When the reaction (CH3)3CNH2* → CH3C(CH2)(CH3)NH2* + H* on Ir(111) precovered with 2.9 CH2CHCH2 per nm² (1.03 nm² cell) is calculated with rev-vdW-DF2, the breaking C-H bond distance at the TS is 1.48 Å, the imaginary frequency of the transition state (magnitude, rigid slab) is 838 cm-1, the net Bader charge of the adsorbate at the transition state is 0.20 e and the zero-point energy correction to the forward activation energy is -0.14 eV. We ran rev-vdW-DF2 on r2SCAN+rVV10 geometries on the reaction C=C + HCl → C(Cl)-CH of one molecule with one C=C bond in a-C:H (36 at.% H, C₉₆H₅₄) (at one 1.34 Å bond picked for a low transition state, with the attacked C bonded to 3 C, and the double bond's other C to 1 H and 2 C at angles of 119° and 126° to the bond) (remark: not checked against measurements; the glass is a bond-switching model) and found that its energy of the unreacted molecule adjacent to the bond vs. the isolated molecule and guest-free glass is -0.14 eV. When the transition state of the gas-phase protolysis PtH2(MeCp)(CH3) + H2 → PtH3(MeCp) + CH4 (on the singlet surface) is calculated with ωB97X-D3(BJ), the length of the Pt-C bond being cleaved is 2.24 Å, the Mayer bond order for the Pt-C bond being cleaved is 0.58, the interatomic distance of the H–H bond undergoing cleavage is 1.04 Å, the MBO(H–H) for the bond being broken is 0.37, the r_Pt–H (forming bond) is 1.68 Å and the MBO(Pt···H) for the bond being formed is 0.50. We ran B3LYP-D4/C-PCM on the fifth transition state in the aqueous cleavage of the Si-N bond of Si(NHSiH3)(NH2)2-NH2 (a cluster model of silicon nitride) by two HF (3 further explicit waters, etchant at 1 mol/L, its parts already together, associative path; at this point: Si-N breaks) and found that its Si(central)–N(leaving) bond length is 2.778 Å and its modulus of the imaginary frequency ωi is 147 cm-1. When Mg_4 on single-layer MoTe₂ (no chemical reaction with the support) is calculated with HSE06+D3(BJ)//r2SCAN+rVV10 (remark: the same calculation in r2SCAN+rVV10 missed its lab check), the heaped or upright minus flat-lying energy difference is -0.13 eV. We ran r²SCAN on zinc interstitial in amorphous Ti₄₂Si₈N₅₀ (relaxation started from the biggest holes in the network, averaged over sites) (remark: a learned potential made the glass) and found that its QB(Zn), relaxed site is 0.52 e, its atoms-in-molecules (AIM) volume of Zn at its stable site is 14.0 Å3, its local magnetic moment of Zn in the relaxed position is 0 μ_B and its dNN of Zn at its relaxed site is 2.07 Å. We ran r²SCAN on a Si dangling bond (backed by three Si, a centre of the Pb family) with P in place of the Si near the interface of SiO2 on Si0.75Ge0.25(110) strained to Si (0.8 Å into the Si0.75Ge0.25 from interface 2) (remark: one site in one model; shallow levels aren't counted) and found that its stable charge state across the Si₀.₇₅Ge₀.₂₅ band gap is 0.00 e. When gaseous RhCl2(OH) (name: dichloro(hydroxo)rhodium) is calculated with G0W0@ωB97X-D3(BJ)//ωB97X-D3(BJ) (remark: not checked against measurements; a ground state's spin is unsure), the ionisation energy of occupied level 13, counted from the highest, degenerate levels grouped is 31.5 eV. When a Ga atom (bonded to 4 O; 3.56 Å from the defect) at interstitial H (charge +1; as a hydroxyl; nearest metals Ga at 2.3 Å, Ga at 2.4 Å, Ga at 2.7 Å, Ga at 2.7 Å and Ga at 3.0 Å) in amorphous Ga₂O₃ is calculated with r²SCAN (remark: such values missed their lab check; a learned potential made the glass), the quadrupole interaction constant C_Q of the ⁷¹Ga nucleus is 21.6 MHz and the EFG asymmetry parameter η is 0.40. When rutile GeO₂:Sb (P42/mnm) with Sb_Ge on 2.08% of Ge sites, 7.5×10²⁰ cm⁻³ (neutral dopants in a periodic supercell, undoped r2SCAN lattice parameters, without SOC) is calculated with r²SCAN (remark: not checked against measurements), the energy shift of the top of the valence band on doping, with the cores of the host atoms lined up is -0.035 eV, the Bloch spectral weight of the VB edge is 99 %, the Sb contribution to the valence band maximum is 0.0 %, the ΔEC on doping (host-core aligned) is -0.067 eV, the spectral weight retained by the conduction band edge is 99 % and the Sb contribution to the conduction band minimum is 3.0 %. We ran HSE06 on r2SCAN geometries on 4H-SiC (P63mc) doped with 7.6×10²⁰ cm⁻³ Tl (1.56% of the C sublattice) (charge-neutral periodic doping, hexagonal site bonded to 4 silicon atoms, cell fixed to the undoped r2SCAN lattice, dopant site symmetry 3m, no spin-orbit interaction) (remark: not checked against measurements; another form is close in energy, and other methods may prefer it) and found that its calculated mean energy of the second-lowest minority-spin in-gap impurity band relative to the VBM is 1.95 eV, its calculated band bottom of the second-lowest minority spin impurity band in the band gap above the valence band maximum is 1.79 eV, its calculated upper band edge of the second-lowest minority-spin defect band in the gap, relative to the valence band top is 2.34 eV, its filling fraction of the second-lowest in-gap impurity band in the minority-spin channel is 75 %, its Tl-projected weight of the second-lowest minority-spin IB in the gap is 32 % and its 2nd-lowest minority-spin in-gap IB weight on Tl's neighbors is 27 %. We ran rev-vdW-DF2 on an ordered monolayer of the sulfonic acid C12H26O3S (R-SO3H → RSO3* + H*, R = dodecyl, H* on a surface anion) on bare AlN(101̄0) surface (2.59 molecules/nm², 2 per cell) and found that its number of gauche defects in the chains is 0 per cell, its mean number of adsorbate–substrate bonds is 2 per molecule and its mean bonding distance between oxygen in the molecule and aluminum in the surface is 1.87 Å. We ran binary-encounter-Bethe (BEB) theory on G0W0 levels//ωB97X-D3(BJ) on gaseous P(O)H2 (name: dihydridooxophosphorus) (remark: not checked against measurements) and found that its electron energy at the ionization cross section maximum is 76 eV. When the ligand transfer F* + Al(CH3)3 → CH3* + AlF(CH3)2, which hands CH3 to a top Zr atom (originally bonded to 6 F; already with 1 CH3 in place of as many F) on beta-ZrF₄ (100) (1.54 nm² supercell) is calculated with r2SCAN+rVV10 (remark: the product has a lower form), the product-state length of the new C-Zr bond is 2.21 Å. We ran LAK on r2SCAN geometries on a Zn atom (bonded to 4 O; 3.92 Å from the defect) at interstitial H (charge +1; as a hydroxyl; nearest metals In at 2.5 Å, In at 2.5 Å, In at 2.6 Å, In at 2.7 Å and In at 3.5 Å) in a-InZnO (In:Zn = 1:2) (remark: such values missed their lab check; a learned potential made the glass; includes a lasting rearrangement of the glass) and found that its zinc-67 quadrupolar coupling C_Q is -24.9 MHz. When a pair made of substitutional Au and the F interstitial (Au_Si–Fᵢ) in diamond cubic Si (minimum-energy configuration at every charge state) is calculated with HSE (remark: it may have changed its form), the change in defect formation energy at -2% biaxial strain in the (001) plane, most favorable orientation, charge state +1, Fermi level at the VBM is 220 meV and the change in defect formation energy at +2% biaxial strain in the (001) plane, most favorable orientation, charge state +1, Fermi level at the VBM is -158 meV.